First-principles data

| Formula | Symmetry | Case | measured | Method | Remark | Result |
|---|---|---|---|---|---|---|
| Co3Ge2SiTi3 | P-6 | - | - | PBEsol | - | atomic volume 13.1 Å³/atom |
| Sr3Mg3N4 | P2/m | - | - | PBE | doubtful | D(E) averaged from about 0.4 eV below to about 0.4 eV above E_F 0.056 states/eV per atom |
| Ba2ClP | R-3m | (11-20) slab, slab thickness = 6.9 Å | - | PBEsol | - | surface formation energy 0.68 J/m^2 |
| In2PSb | R3m | sulfur atom occupying a phosphorus lattice site (S_P), 14.3% S doping | - | PBEsol | - | D(E) averaged from about 0.4 eV below to about 0.4 eV above E_F 0.114 states/eV per atom |
| As2In3Sb | I-4m2 | tin atom occupying an antimony lattice site (Sn_Sb), 1 in every 5 substituted | - | r2SCAN | doubtful | net spin magnetisation per cell 0.248 μ_B; maximum atom-resolved spin moment 0.042 μ_B |
| AlMgO4Sc | R3m | (11-20) slab, slab thickness = 6.5 Å | - | PBE | doubtful: it includes the strain energy of another functional's geometry | surface formation energy 1.18 J/m^2 |
| CoNi2Si6 | Immm | (0 0 1) slab, slab thickness = 22.6 Å | - | PBEsol | - | surface formation energy 1.56 J/m^2 |
| CsCl-type InY | - | - | - | r2SCAN | - | incompressibility 61 GPa |
| Cu3Ni | Pm-3m | (1 1 1) slab, slab thickness = 6.1 Å | bulk Cu0.75Ni0.25 (alloy, Fm-3m): band gap 0 eV (metallic, no gap) | r2SCAN+rVV10 | - | calculated band gap 0.00 eV |
| Ta2NbC3 | C2/m | W substituting for Nb, 1 in 5 | - | rSCAN | - | D(E) averaged from about 0.4 eV below to about 0.4 eV above E_F 0.330 states/eV per atom |
| Zr2Se3S3 | Pm | sheet, 2 layers | - | PBE+D3(BJ) | - | cleaving energy 0.42 J/m^2 |
| Ga4Ni3 | C2/m | (0 0 1) slab, slab thickness = 4.6 Å | - | PBE | - | E_vac − E_F 4.31 eV |
| zinc-blende boron phosphide | - | (1 1 0) slab, slab thickness = 6.4 Å | - | PBE | - | E_vac − E_VBM 5.77 eV |
| AlAuGa4In2Sb8 | Cm | - | - | PET-MAD-S 1.6 (machine-learned potential) | - | incompressibility 50 GPa |
| AsIMg2 | P3m1 | neutral iodine vacancy defect (Vac_I), biaxial ε_∥ = -0.75%, (0001) plane in the ordered lattice's basis, cell size 36 atoms, μ_i at pure-element values | - | r2SCAN | doubtful: it includes the strain energy of another functional's geometry | formation energy 3.66 eV |
| Ta3Hf4TiSi8 | Pmm2 | - | - | PBE | - | mean separation ⟨d⟩ between hafnium and its 12 closest neighbors 2.932 Å |
| LuNi4As2 | P42/mnm | - | - | SevenNet-0 (machine-learned potential) | - | atomic volume 13.9 Å³/atom |
| Br6MgPb2 | P-31m | - | - | r2SCAN | - | calculated band gap 2.72 eV |
| AsGa2InSb2 | P3m1 | - | - | PBEsol | - | D(E) averaged from about 0.4 eV below to about 0.4 eV above E_F 0.096 states/eV per atom |
| CdSeTeZn | R3m | (11-20) slab, slab thickness = 12.7 Å | - | PBE0+D3(BJ)-ATM | - | calculated band gap 2.69 eV |
| CdHgTe2 | P3m1 | (11-20) slab, slab thickness = 4.6 Å | - | HSEsol | - | calculated direct band gap 2.583 eV |
| bcc iron | Im-3m | (0 0 1) slab, slab thickness = 9.8 Å | Fe (Im-3m): mean surface energy 2 J/m² | EAM (force field) | - | surface formation energy 1.79 J/m^2 |
| Pd2Sb2SrZr | R3m | - | - | PBEsol | - | stiffness matrix element C33 83.59 GPa; stiffness matrix element C44 37.51 GPa; ν_H 0.284 |
| Ti3MoW2Se12 | P-62m | - | - | LDA+SOC | doubtful: the average over energy may be far from the value at the Fermi level itself, and can even change the other way | D(E) averaged from about 0.4 eV below to about 0.4 eV above E_F 0.341 states/eV per atom |
| aluminum tantalate | C2/m | (0 0 1) slab, slab thickness = 12.4 Å | - | WC | doubtful: it includes the strain energy of another functional's geometry | surface formation energy 0.92 J/m^2 |
| Co2Ni2RuSi10 | Imm2 | - | - | r2SCAN+rVV10 | - | D(E) averaged from about 0.4 eV below to about 0.4 eV above E_F 0.274 states/eV per atom |
| CuScTe2 | P3m1 | (11-20) slab, slab thickness = 4.2 Å | - | r2SCAN | - | average nearest-neighbor distance ⟨d_NN⟩ 2.617 Å; separation of the film's two opposite outermost atomic planes 2.703 Å; shortest interatomic distance d_min 2.546 Å |
| defect stannite zinc thiogallate | - | (1 0 1) slab, slab thickness = 9.3 Å | - | PBEsol | - | surface formation energy 0.62 J/m^2 |
| MnRb2S2 | Ibam | barium atom occupying a rubidium lattice site (Ba_Rb), 12.5% Ba doping | - | LDA+U | doubtful: the moment doesn't fit the electron count, so bands are partly filled on this k-mesh | net spin magnetisation per cell 19.11 μ_B; maximum atom-resolved spin moment 4.398 μ_B |
| GeSi2Sn | P3m1 | carbon atom occupying a germanium lattice site (C_Ge) (next to 1 Si and 3 Sn), 1 in every 8 substituted | - | LDA | - | D(E) averaged from about 0.4 eV below to about 0.4 eV above E_F 0.094 states/eV per atom |
| Ga3Al3AsSb5 | Cm | - | - | PET-OMat-S (machine-learned potential) | - | incompressibility 48 GPa |
| AgAu5 | - | (110)-oriented slab, roughly 8 Å in thickness, a {210} face of the cubic parent, outermost gold substituted with palladium | - | r2SCAN | - | D(E) averaged from about 0.2 eV below to about 0.2 eV above E_F 0.329 states/eV per atom |